First-principles data

DFT-PBE predicts that the (11-20) surface of AgIn (P3m1) (6.5 Å film) has a work function of 4.09 eV.
DFT-PBEsol gives a substitutional silicon impurity at the phosphorus site (Si_{P}) in a sheet of Fe2PCl (x_Si = 11.1%) (remark: doubtful) a work function of 5.36 eV.